formula; case; theory; remark; result
α-cristobalite SiO2(101) surface with 4.9 single silanol groups/nm²; "reaction O-Mg(C5H5)* + H2 → O-MgH* + CpH (co-reactant's ligand exchange; following O-H* + MgCp2 → O-Mg(C5H5)* + CpH; the grafted Mg is bonded to one O and one OH of the surface), calculated in a cell of 1.63 square nanometers"; HSE06-D3(BJ)//r2SCAN+rVV10 with a ωB97M-V cluster correction; r2SCAN+rVV10 missed its lab check on barriers; "intrinsic activation energy (adsorbed state to transition state) 1.32 eV; E_TS relative to the separated reactants 1.25 eV; reverse activation barrier E_a,r with respect to the adsorbed products 0.71 eV; overall activation energy (maximum energy increase from any state to any later state, including desorption) 1.32 eV"
H/Ge(111) at a coverage of one H on every top-layer Ge atom; etch step (*Ge)GeH3 + H2O(g) → *GeH + GeH3(OH)(g) (H2O breaking the last Ge-Ge back bond), computational cell spanning 1.25 nm² in the surface plane; RPBE//r2SCAN+rVV10; r2SCAN+rVV10 missed its lab check on barriers; "barrier height ΔE‡ above the adsorbed pre-reaction complex 1.50 eV; barrier height relative to the separated reactants 1.65 eV; reverse activation barrier with respect to the adsorbed final state 1.16 eV; overall activation energy (maximum energy rise from any state to any later state, desorption included) 1.65 eV"
(0001) surface of β-Si3N4 covered with NH2 (6.0 nm⁻²) and NH (6.0 nm⁻²); "reaction N-Ta(NtBu)(NEt2)2* + N2H4 → N-Ta(NtBu)(NEt2)(NHNH2)* + HNEt2 (co-reactant's ligand exchange; following N-H* + Ta(NtBu)(NEt2)3 → N-Ta(NtBu)(NEt2)2* + HNEt2; the grafted Ta is bonded to one NH of the surface), calculated in a cell of 1.50 square nanometers"; RPBE//r2SCAN+rVV10; "r2SCAN+rVV10 missed its lab check on barriers; a higher saddle may lie on the way"; "intrinsic activation energy (adsorbed state to transition state) 1.19 eV; E_TS relative to the separated reactants 1.50 eV; reverse activation barrier E_a,r with respect to the adsorbed products 0.54 eV"